Calculated properties

a Ge vacancy near the interface of SiO2 on Si0.75Ge0.25(110) strained to Si, 4.8 Å into the Si0.75Ge0.25 from interface 1, at a site bonded to 1 Ge + 3 Si by hybrid DFT (HSE06) (remark: one site in one model; one charge is only metastable; the defect moves or rebonds away from this site; its rebonding leaves an atom further out short of a bond; not converged with the cell's size; this method missed its lab check; includes rebonding) -> defect transition level above the valence band of Si0.75Ge0.25 for charge -3 → -2, without lattice relaxation after the transition 0.88 eV, offset ΔQ of the potential energy minima in the configuration coordinate diagram, -2/-3 22.1 amu^½ Å
Au on Si's site near the interface of pseudomorphic Si0.75Ge0.25 on Si(001), 2.1 Å deep in Si0.75Ge0.25, measured from interface 1, 4-fold coordinated by Si by hybrid DFT (HSE06) (remark: one site in one model) -> defect transition level above the valence band of Si0.75Ge0.25 for charge 0 → -1, without lattice relaxation after the transition 0.48 eV, relaxation energy after the vertical transition from charge 0 to -1 0.12 eV, defect transition level above the valence band of Si0.75Ge0.25 for charge -1 → 0, without lattice relaxation after the transition 0.23 eV, relaxation energy after the vertical transition from charge -1 to 0 0.13 eV, offset ΔQ of the potential energy minima in the configuration coordinate diagram, 0/-1 1.8 amu^½ Å